DFT results

Compound; Case; Method; Result
saddle point for the gas-phase Nb(CH3O)5 + SiH4 → Nb(CH3O)4(SiH3) + CH3OH silylation reaction; singlet path; ωB97X-D3(BJ); "Nb-O distance (breaking bond) 2.15 Å; Nb-O Mayer bond order (breaking bond) 0.45; H-Si distance (breaking bond) 1.86 Å; H-Si Mayer bond order (breaking bond) 0.40; Nb-Si distance (forming bond) 2.96 Å; Nb-Si Mayer bond order (forming bond) 0.49"
reaction of NbI5 with HCOOH to form Nb(HCOO)I4 and HI in the gas phase; -; ωB97X-D3(BJ); "Nb-O distance (new bond in the first product) 2.15 Å; Nb-O Mayer bond order (new bond in the first product) 1.11; Hirshfeld charge on the Nb in the first product 0.58 e; H-I distance (new bond in the second product) 1.61 Å; H-I Mayer bond order (new bond in the second product) 0.99"
gaseous NbOBr2⁻; triplet, anion of: dibromooxoniobium; ωB97X-D3(BJ); "Nb-O distance 1.707 Å; Nb-Br distance (center to ligand) 2.571 Å; Br-Nb-Br angle 122 degrees; Br-Nb-O angle 119 degrees"